Simulation summary

With rev-vdW-DF2, we obtain for the As_Rh defect 4.0 Å below the Rh(110) surface a perpendicular height of arsenic measured from the outermost atoms of the clean surface of -3.94 angstrom, an As off-centering distance of 0.01 angstrom, a nearest As–Rh separation of 2.66 angstrom, a Bader net atomic charge Q(As) of 0.23 e and a largest atomic displacement in the host lattice of 0.03 angstrom. With rev-vdW-DF2, we obtain for one As atom filling a single Si vacancy in the uppermost plane of the Ni/Si-terminated NiSi (111) facet (indexed with b < a < c) a perpendicular height of arsenic measured from the outermost atoms of the clean surface of 0.28 angstrom, an As off-centering distance of 0.30 angstrom, a nearest As–Ni separation of 2.39 angstrom, a nearest As–Si separation of 2.65 angstrom, a Bader net atomic charge Q(As) of -0.06 e and a largest atomic displacement in the host lattice of 0.05 angstrom. With rev-vdW-DF2, we obtain for As in place of one Si atom in the top plane of the Si/Ti-terminated Ti5Si3(0001) surface a perpendicular height of arsenic measured from the outermost atoms of the clean surface of 0.13 angstrom, an As off-centering distance of 0.13 angstrom, a nearest As–Ti separation of 2.55 angstrom, a Bader net atomic charge Q(As) of -1.36 e and a largest atomic displacement in the host lattice of 0.13 angstrom. With rev-vdW-DF2, we obtain for one As atom filling a single Co vacancy 1.9 Å beneath the Co/Si-terminated (110) facet of CoSi2 (remark: metastable, as a structure with a displaced host atom lies lower) a perpendicular height of arsenic measured from the outermost atoms of the clean surface of -1.69 angstrom, an As off-centering distance of 0.24 angstrom, a nearest As–Si separation of 2.56 angstrom, a Bader net atomic charge Q(As) of -0.92 e and a largest atomic displacement in the host lattice of 0.51 angstrom. Calculations on As_Ni in NiSi2(111) (Si-terminated, site depth 0.7 Å) (structural relaxation displaces arsenic from the site) with rev-vdW-DF2 yield a perpendicular height of arsenic measured from the outermost atoms of the clean surface of 1.44 angstrom, an As off-centering distance of 2.16 angstrom, a nearest As–Si separation of 2.50 angstrom, a Bader net atomic charge Q(As) of -0.38 e and a largest atomic displacement in the host lattice of 0.18 angstrom. Calculations on one arsenic atom incorporated in delta-phase Ni2Si at the nickel lattice site 4.4 Å below the (100) surface terminated by nickel (indexed with b < a < c) with rev-vdW-DF2 yield a perpendicular height of arsenic measured from the outermost atoms of the clean surface of -4.20 angstrom, an As off-centering distance of 0.31 angstrom, a nearest As–Ni separation of 2.39 angstrom, a nearest As–Si separation of 2.60 angstrom, a Bader net atomic charge Q(As) of -0.13 e and a largest atomic displacement in the host lattice of 0.40 angstrom. With rev-vdW-DF2, we obtain for a substitutional As atom in the top layer of Ir(111) (structural relaxation displaces arsenic from the site) a perpendicular height of arsenic measured from the outermost atoms of the clean surface of 0.89 angstrom, an As off-centering distance of 1.02 angstrom, a nearest As–Ir separation of 2.50 angstrom, a Bader net atomic charge Q(As) of 0.26 e and a largest atomic displacement in the host lattice of 0.07 angstrom. Calculations on As_Ni in NiAl(100) (Al-terminated, site depth 1.4 Å) with rev-vdW-DF2 (remark: metastable, as the impurity lies over 1 eV lower away from the site) yield a perpendicular height of arsenic measured from the outermost atoms of the clean surface of -1.49 angstrom, an As off-centering distance of 0.14 angstrom, a nearest As–Al separation of 2.58 angstrom, a nearest As–Ni separation of 2.64 angstrom, a Bader net atomic charge Q(As) of -1.58 e and a largest atomic displacement in the host lattice of 0.27 angstrom.